Calculated properties

At the hybrid DFT (HSE06) level, a N substitutional on O adjacent to a Hf substitutional on Y in cubic O₃Y₂ (charge +1, spin 1/2, on the Y site with 6 O at a mean 2.28 Å, about C1 symmetry, nucleus: Y with 5 O at 2.21 to 2.31 Å and 1 N at 2.50 Å, 2.5 Å from the atom with the most spin) (remark: the isotropic part lacks core polarization) shows an A_iso(⁸⁹Y) of -17.0 MHz and an A_dip(⁸⁹Y) (A∥ = A_iso + 2A_dip) of -5.69 MHz.